Calculated properties

When Au0.5Pt0.5 (alloy) is measured, the resistivity is 43.5 μΩ cm (quenched single-phase solid solution, approximate maximum near 50% Au).
Task: estimate the DFT (PBEsol) result for PtAu in P4/nmm (2/2 SL).
Answer: electrical resistivity at 300 K 10.3 μΩ-cm